Simulation summary

HfZrN2 (space group #187), -3.6% (0001) biaxial strain by PET-MAD-S 1.6 (machine-learned potential) => lowest zone-centre optic mode frequency (negative when imaginary) 174.7 cm⁻¹
Na2TaNbO6 (space group #123) by MACE-MPA-0 (machine-learned potential) => lowest zone-centre optic mode frequency (negative when imaginary) -150.6 cm⁻¹
InGa2As3 (space group #44), +1% (010) biaxial strain, out-of-plane dimension fixed by MACE-MPA-0 (machine-learned potential) => lowest zone-centre optic mode frequency (negative when imaginary) 60.64 cm⁻¹
Ti4MoN3 (space group #194) by GFN1-xTB (tight binding) => lowest zone-centre optic mode frequency (negative when imaginary) 40.49 cm⁻¹
SiGe (space group #187) by DFT (PBE) => lowest zone-centre optic mode frequency (negative when imaginary) 70.49 cm⁻¹
Hg3NF3 (space group #221) by DFT (PBEsol) => lowest zone-centre optic mode frequency (negative when imaginary) 34.29 cm⁻¹
Ag5CuSb2 (space group #25) by PET-MAD-S 1.6 (machine-learned potential) => lowest zone-centre optic mode frequency (negative when imaginary) 32.56 cm⁻¹
Li2AgAl (space group #225) by PET-OMat-S (machine-learned potential) => lowest zone-centre optic mode frequency (negative when imaginary) 123.5 cm⁻¹
GaAlNAs (space group #156) by PET-OMat-S (machine-learned potential) => lowest zone-centre optic mode frequency (negative when imaginary) 92.23 cm⁻¹
trigonal barium disilicide (space group #164), -1.5% (0001) biaxial strain by DFT (PBE) => lowest zone-centre optic mode frequency (negative when imaginary) 136.7 cm⁻¹
oldhamite (calcium sulfide), +2% strain along the [001] axis, no transverse cell relaxation by DFT (PBE) => lowest zone-centre optic mode frequency (negative when imaginary) 183.0 cm⁻¹, ⟨ε∞⟩ 4.951, zero-frequency electronic refractive index (directional average) 2.225, optical anisotropy Δn (ne − no) -0.011
InGaO3 (space group #161), uniaxial strain ε = +0.8% along [11-20] by SevenNet-l3i5 (machine-learned potential) => lowest zone-centre optic mode frequency (negative when imaginary) 127.6 cm⁻¹
IrO2 (space group P42/mnm), +2% uniaxial strain along [001] by DFT (r2SCAN) => lowest zone-centre optic mode frequency (negative when imaginary) 177.6 cm⁻¹
Zn6SeTe5 (space group P3m1) by Stillinger-Weber (force field) => lowest zone-centre optic mode frequency (negative when imaginary) 30.00 cm⁻¹
SrPbZrSnO6 (space group I-4) by MACE-MPA-0 (machine-learned potential) => lowest zone-centre optic mode frequency (negative when imaginary) -85.15 cm⁻¹
Ga5Sb4As (space group #160) by PET-OMat-S (machine-learned potential) => lowest zone-centre optic mode frequency (negative when imaginary) 33.20 cm⁻¹
ZrTi2VSi4 (space group Pmm2) by DFT (PBE) => lowest zone-centre optic mode frequency (negative when imaginary) 84.24 cm⁻¹
YGaAl2N4 (space group #6), at the lattice parameters of InGaAl2N4 by DFT (PBEsol) => lowest zone-centre optic mode frequency (negative when imaginary) 115.0 cm⁻¹, ⟨ε∞⟩ 5.800, zero-frequency electronic refractive index (directional average) 2.408
Y3Sc4InN8 (space group #47) by r2SCAN+D3(BJ) => lowest zone-centre optic mode frequency (negative when imaginary) 46.57 cm⁻¹
HfTi2VO8 (space group #47) by CHGNet 0.3.0 (machine-learned potential) => lowest zone-centre optic mode frequency (negative when imaginary) -216.0 cm⁻¹
3R-ScCuO2, at p = 1.5 GPa by DFT (PBEsol) => lowest zone-centre optic mode frequency (negative when imaginary) 133.3 cm⁻¹, ⟨ε∞⟩ 6.095, zero-frequency electronic refractive index (directional average) 2.469, optical anisotropy Δn (ne − no) -0.167
Rb2WCl6 (space group Fm-3m) by DFT (PBE) => lowest zone-centre optic mode frequency (negative when imaginary) 39.83 cm⁻¹
4H-Ge (space group P63/mmc), -1.5% biaxial strain in the (10-10) plane by Tersoff (force field) => lowest zone-centre optic mode frequency (negative when imaginary) 74.23 cm⁻¹
potassium yttrium tetrafluoride (space group #166), sheared by +1.5% between the [0001] and [1-100] axes by SevenNet-0 (machine-learned potential) => lowest zone-centre optic mode frequency (negative when imaginary) 84.91 cm⁻¹
Ag2TiMoO6 (space group P4/mmm) by CHGNet 0.3.0 (machine-learned potential) => lowest zone-centre optic mode frequency (negative when imaginary) -213.8 cm⁻¹
GaVCGe (space group #160) by PET-OMat-S (machine-learned potential) => lowest zone-centre optic mode frequency (negative when imaginary) 74.51 cm⁻¹
YSiGeNbO8 (space group I-4m2) by DFT (LDA) => lowest zone-centre optic mode frequency (negative when imaginary) 87.43 cm⁻¹
YScIn2N4 (space group #47), uniaxial strain ε = +1% along [001] by DFT (PBEsol) => lowest zone-centre optic mode frequency (negative when imaginary) 102.9 cm⁻¹
indium monotelluride (space group #194), at the lattice parameters of InSe by PET-MAD-S 1.6+D3(BJ) (machine-learned potential) => lowest zone-centre optic mode frequency (negative when imaginary) 20.85 cm⁻¹
Ca2BiTaO6 (space group P4/mmm) by DFT (PBE) => lowest zone-centre optic mode frequency (negative when imaginary) -252.1 cm⁻¹
HfSiO4 (space group Cmmm) by DFT (PBEsol) => lowest zone-centre optic mode frequency (negative when imaginary) 141.8 cm⁻¹, ⟨ε∞⟩ 4.319 [observed: HfSiO4 (phase not stated): electronic permittivity 3.8]
Ca2OsH6 (space group #225) by MACE-MPA-0 (machine-learned potential) => lowest zone-centre optic mode frequency (negative when imaginary) 141.0 cm⁻¹